compound, symmetry, method, result
C12H17PS3, "P21, no. 4", HSE06, theoretical least direct gap 4.20 eV; theoretical band gap with spin-orbit coupling 4.13 eV
AlNbB4, "Immm, no. 71", r2SCAN, states at the Fermi level per eV per atom of its element (Nb 4d) 0.61; states at the Fermi level per eV per atom of its element (Al 3p) 0.050; states at the Fermi level per eV per atom of its element (B 2p) 0.081
RuCu2O5, "P4mm, no. 99", HSE06, theoretical least direct gap 3.17 eV
HoYN2, R-3m, r2SCAN, mean Bader charge (Ho) 1.90 e; mean Bader charge (Y) 1.96 e; mean Bader charge (N) -1.93 e
Mg2InN, R-3m, r2SCAN, "electrons per atom (filled shells, In 5s) 1.4; band centre from the Fermi level (filled shells, In 5s) -4.95 eV; electrons per atom (filled shells, In 5p) 2.3; band centre from the Fermi level (filled shells, In 5p) -2.84 eV; electrons per atom (filled shells, N 2p) 5.1; band centre from the Fermi level (filled shells, N 2p) -2.83 eV"
Li4ThU3Se8, R-3m, r2SCAN, volume 24.4 Å³ per atom
WYSr2O6, "P21/c, no. 14", HSE06, theoretical least direct gap 1.19 eV
WNbAgO6, "P-31c, no. 163", r2SCAN, energy above hull 64 meV/atom; cohesive energy 5.94 eV/atom; density 6.74 g/cm³; formation energy with spin-orbit coupling -2.121 eV/atom
MgNaCl3, "R-3, no. 148", r2SCAN, elastic constant (C15) 3.3 GPa
Sn2HfBa3O9, "P-3m1, no. 164", r2SCAN, hole mass (in the ab plane) 2.0 m_e; hole mass (along c) 2.0 m_e
Fe2FrCl8, "C2/m, no. 12", r²SCAN+U+rVV10, largest spin moment within a sphere 3.80 μB
Tl5K3Br8, "R-3m, no. 166", r²SCAN+rVV10, electron mass (in the ab plane) 0.50 m_e; electron mass (along c) 0.54 m_e
skutterudite IrSb3, -, r2SCAN, mean Bader basin volume (Ir) 22.8 Å³; mean Bader basin volume (Sb) 25.9 Å³
SnCu2Pd3, "Cmmm, no. 65", r2SCAN, interband ε2 (3 eV) 8.8; interband ε2 (5 eV) 5.8
Ce2TeSe3, Pma2, r²SCAN+rVV10, magnetisation 0.15 T; spin polarisation at Fermi level 6 %
VInCdF6, "C2, no. 5", r²SCAN+U, volume 17.4 Å³ per atom
Ag2Au4Zn9, P-3m1, r2SCAN, "electrons per atom (filled shells, Ag 4d) 9.9; band centre from the Fermi level (filled shells, Ag 4d) -5.29 eV; electrons per atom (filled shells, Au 5d) 9.8; band centre from the Fermi level (filled shells, Au 5d) -5.32 eV; electrons per atom (filled shells, Zn 3d) 10; band centre from the Fermi level (filled shells, Zn 3d) -8.00 eV"
Bi2OSe2, "Cmc21, no. 36", r²SCAN+rVV10, distance to the next valence band 0.31 eV
Ba8Sb4H2O, "I4/mmm, no. 139", r²SCAN+rVV10, "electrons per atom (filled shells, Ba 5p) 6.0; band centre from the valence band top (filled shells, Ba 5p) -13.47 eV; electrons per atom (filled shells, Sb 5s) 1.8; band centre from the valence band top (filled shells, Sb 5s) -7.80 eV; electrons per atom (filled shells, Sb 5p) 4.9; band centre from the valence band top (filled shells, Sb 5p) -0.97 eV"
AlRb6As3, "P21/m, no. 11", r²SCAN+rVV10, "band centre from the valence band top (filled shells, As 4p) -1.08 eV"
AlCu5Pd6, "Cmmm, no. 65", r2SCAN, volume 13.3 Å³ per atom
CoMg2NaH8, "P-3m1, no. 164", HSE06, theoretical band gap 3.03 eV
AgCu5Y6, "Cmmm, no. 65", r2SCAN, formation energy -0.23 eV per atom
tetragonal Ruddlesden-Popper Hf2Sr3O7, -, r2SCAN, hole mass (in the ab plane) 2.6 m_e; hole mass (along c) 1.3 m_e